Simulation summary

[RPBE//rev-vdW-DF2] dissociation of adsorbed MoCl₄ into adsorbed MoCl₃ and Cl on Mo(321) (remark: it probably has a faster way to split; a reactant or product has no intact minimum; further bonds break past the saddle): transition-state energy relative to the adsorbed reactant = 0.13 eV, transition-state energy relative to the gas-phase reactant = -3.73 eV
[r²SCAN] InGaZnO₄ quenched into the amorphous state at 3 K ps⁻¹, O atom (of a hydroxyl; neighbours In at 2.19 Å (which has 6 O), In at 2.20 Å (5 O), In at 2.29 Å (5 O); H at 0.997 Å; 1.0 Å from the defect) at interstitial H (charge +1; as a hydroxyl; nearest metals In at 2.5 Å, In at 2.7 Å, In at 2.7 Å, Zn at 2.7 Å and Ga at 2.7 Å) (remark: such values missed their lab check; a learned potential made the glass): nuclear quadrupole coupling constant C_Q of ¹⁷O = -4.53 MHz, asymmetry parameter η of the electric field gradient tensor = 0.20
[HSE06] h-BN, Moᵢ (remark: a lower state may be missing; this method missed its lab check on levels): zero-phonon line (ZPL) for electron capture at q = +1 = 2.77 eV, E_rel (e⁻ capture at q = +1) = 0.30 eV, average phonon energy ⟨ħω⟩ for electron trapping at a defect of charge +1 = 132 meV, lower-bound estimate of the Huang–Rhys parameter S for electron trapping in charge state +1 = 2.3, configuration-coordinate crossing-point barrier for electron capture by the +1 charge state = 5.07 eV, emission peak energy for radiative electron capture in charge state +1 = 2.47 eV
[r²SCAN] wurtzite AlN co-doped with Mg (16.7% of cation sites) and Ti (16.7% of cation sites), fully relaxed, single Al₃₂Mg₈Ti₈N₄₈ SQS: piezoelectrically stiffened longitudinal sound velocity along the c axis = 9.40 km s⁻¹
[LAK + Boltzmann transport with a constant mean free path] B33 NiHf (space group #63), at the r2SCAN equilibrium geometry, lattice constants ordered a < c < b (remark: not checked against measurements): transverse orbital magnetoresistance Δρ/ρ at Bλ = 100 T nm (averaged over three axes) = 1.0 %, transverse orbital magnetoresistance Δρ/ρ at Bλ = 1000 T nm (averaged over three axes) = 35 %, orbital Δρ_∥/ρ_0 averaged over three axes at Bℓ = 100 T·nm = 0.57 %, orbital Δρ_∥/ρ_0 averaged over three axes at Bℓ = 1000 T·nm = 17 %
[r2SCAN+rVV10] amorphous phase of Si₄O₅N₂, reaction Si-N + H2O → Si-OH + H-N of one molecule with one Si-N bond, one representative 1.73 Å bond, attacked Si coordinated by 2 O and 2 N, leaving N by 3 Si at 131° and 131° to that bond (remark: barely checked against measurements; a learned potential made the glass; probably about 0.2 eV too low, to judge by coupled cluster on molecules; the attacked bond doesn't fully break; a higher saddle may lie on the way): E_TS (vs. free gas + empty glass) = 1.33 eV, E_a (from the molecule's lowest state next to the bond) = 2.03 eV
[LAK ΔSCF on r2SCAN geometries] amorphous oxide of In and Zn in the atomic ratio 1:3, In atom (with a share of the trapped electrons; neighbours O at 2.20, 2.25, 2.26, 2.27 and 2.38 Å; nearest metal Zn at 2.72 Å; 2.13 Å from the defect) at an O vacancy holding one H (charge -1; as H on metal; the missing O was bonded to 1 In and 3 Zn; nearest metals Zn at 1.5 Å, Zn at 2.0 Å, Zn at 2.1 Å, In at 2.1 Å and In at 3.5 Å) (remark: not checked against measurements; a learned potential made the glass; it may ionize in a larger cell; metals trap two of the electrons, and in HSE06 such forms are almost never as stable as charge +1; without the cell's charged background, about 0.2 eV higher per unit of positive charge): In 3d chemical shift in binding energy, referenced to the average of all In sites in the defect-free film = -0.36 eV
[r²SCAN] amorphous indium gallium zinc oxide with an atomic ratio of In:Ga:Zn = 2:1:1, In atom (bonded to 6 O at 2.08 to 2.47 Å), pristine structure from quench run 3 (remark: such values missed their lab check, which had only other elements; a learned potential made the glass; the sign means little, as η is near 1): ¹¹⁵In NQCC (C_Q) = -223 MHz, asymmetry parameter η of the electric field gradient tensor = 0.93